We ran HSE06 on r2SCAN geometries on a metal with a share of the trapped electrons at an O vacancy holding one H (charge -1; with two electrons trapped on metals) in low-density amorphous InGaZnO4 (5.24 g/cm³) (remark: such values missed their lab check; a learned potential made the glass; some sites may ionize in a larger cell; most sites are probably less stable than at charge +1) and found that its maximum absolute ⁷¹Ga quadrupolar coupling constant C_Q among 7 sites where that atom is Ga is 34.9 MHz and its 1σ spread in the absolute ⁷¹Ga quadrupole coupling constant C_Q across 7 sites where the atom is Ga is 9.3 MHz.

We ran HSE06 ΔSCF on r2SCAN+rVV10 geometries on an O atom (in C2H8HfInO3; bonded to H, Hf and In) of the adsorbed product of the step Hf-O-H* + InMe3 → Hf-O-InMe2* + CH4 (earlier: HfCl4 binds at O-H and loses Cl as HCl, then H2O replaces the grafted group's Cl with OH, releasing HCl (three times)) on α-cristobalite SiO2(101) surface with 4.9 single silanol groups per nm² (0.61 nm⁻² coverage) (remark: its lab check passed, but had no case like this; the product may have lower forms) and found that its O 1s binding energy (referenced to the vacuum level of the adsorbate-free surface, calibrated to one measured line) is 538.10 eV and its EB(O 1s) − EB(substrate O 1s) is 0.14 eV.